Calculated properties

With binary-encounter-Bethe (BEB) theory on G0W0 levels//ωB97X-D3(BJ), we obtain for gaseous GaH(OMe) (name: hydrido(methoxo)gallium) (remark: this method missed its lab check) a peak total electron-impact ionisation cross-section of 8.67 Å².
With RPBE//rev-vdW-DF2, we obtain for the reaction AlH(CH3)2* → Al(CH3)2* + H* on Al-terminated RuAl(100) precovered with 1.9 dmbd per nm² (1.61 nm² cell, dmbd: 2,3-dimethylbutadiene) (remark: this method puts whole depositions too far uphill; the program warned about an electronic state) a surface reaction energy ΔE, each adsorbate in its own cell of 0.51 eV.
With PBEsol ΔSCF on r2SCAN+rVV10 geometries, we obtain for an Al atom (in C5H12AlO; bonded to O and 2 C, and to 2 Ta of the surface) of reacted AlMe2(OiPr) (split into C5H12AlO (on Ta) and H (on Ta)) on bare Ta(110) (coverage 0.81 per nm²) (remark: its lab check passed, but had no case like this; its calibration, in a metal, may not carry over; other products may be lower) an Al 2p3/2 core-level binding energy (CLBE, Fermi-level reference, aligned to one measured peak) of 72.87 eV.
With r2SCAN meta-GGA, we obtain for ZrAl$_3$ (zirconium trialuminide) (I4/mmm, No. 139) (D0₂₃ structure) a QTAIM atomic charge of Al at the site neighbouring 8 Al and 4 Zr, the more negative of its 2 distinct values of -0.33 e, a q$_{Bader}$(Al), site coordinated by 8 Al + 4 Zr, higher of its 2 distinct values of -0.23 e, a Bader charge of Al on the site beside 4 Zr and 8 Al of -0.25 e and a q$_{Bader}$(Zr), 12-fold Al-coordinated site of 0.81 e.
Calculations on hydrogen in an interstitial position in cubic scandium oxide (spin magnetic moments of 1 and 0 μB in charge states 0 and -1, respectively) with r2SCAN meta-GGA (remark: one charge is never the lowest (negative U)) yield a mass-weighted displacement ΔQ between charge states 0 and -1 of 2.33 amu^½ Å and a maximum atomic displacement between charge states 0 and -1 of 0.15 angstrom.
With ωB97M-V//ωB97X-D3(BJ) (ωB97X-V for some structures), we obtain for gas-phase ligand exchange between WH(O)Cl$_3$ and SiH$_4$ to form WH$_2$(O)Cl$_2$ and SiH$_3$Cl a κ$_{Eckart}$ (highest TS, 100 °C) of 1, a κ$_{Eckart}$ (highest TS, 200 °C) of 1, a κ$_{Eckart}$ (highest TS, 300 °C) of 1 and a κ$_{Eckart}$ (highest TS, 400 °C) of 1.
Calculations on rupture of the Si-O bond between SiF$_3$ and OAl(OH)$_3$ in the monoanionic Al silicate cluster by the HF$_2$⁻ anion in water (associative pathway, 3 additional explicit waters, etchant concentration 1 mol/L) with PBE0-D3(BJ)/SMD//B3LYP-D4 (remark: this method missed its lab check; continuum solvation is poor at so high a charge; includes the metal's uptake of water; the metal may hold too few waters; forms with a further bridge, which can be much lower, were left out) yield a ΔG of the reactant complex vs. separated reactants (25 °C) of 19.3 kJ mol⁻¹, a Gibbs free energy of the first transition state (Si-F bond formation) relative to the separated reactants at 25 °C of 37.6 kJ mol⁻¹, a Gibbs free energy of the first intermediate (adduct) relative to the separated reactants at 25 °C of 2.2 kJ mol⁻¹, a ΔG‡ of TS2 (Si–O bond making with H transfer, 25 °C) measured from the separated reactants of 33.0 kJ mol⁻¹, a free energy of intermediate 2 (an adduct) with respect to the isolated reactants at 25 °C of 8.8 kJ mol⁻¹ and a G(TS3, H transfer) − G(isolated reactants) at 25 °C of 12.9 kJ mol⁻¹.
With r2SCAN+rVV10//rev-vdW-DF2, we obtain for the reaction Ni(iPr-amd)2(g) + Al(C2H5)3(g) → NiAl(s) + 2 CH3CH(CH3)NC(CH3)NC(CH3)CH3(g) + 3 C2H4(g) + 5/2 H2(g) (iPr-amd: N,N'-diisopropylacetamidinate) (remark: this method missed its lab check, putting depositions too far uphill) a reaction energy (electronic) of 2.68 eV, a thermodynamic driving force as ΔG of reaction at 200 °C, each gas at 1 bar of -1.88 eV, a thermodynamic driving force as ΔG of reaction at 300 °C, each gas at 1 bar of -2.67 eV and a thermodynamic driving force as ΔG of reaction at 400 °C, each gas at 1 bar of -3.46 eV.